First-principles data

| formula | symmetry | method | result |
|---|---|---|---|
| VP2O7 | P-1 | r²SCAN+U | magnetic moment at the V site 0.81 Bohr magnetons |
| YPa$_{4}$S$_{5}$ | I4/m, #87 | DFT (r2SCAN) | magnetic moment at the Pa site 0.13 Bohr magnetons |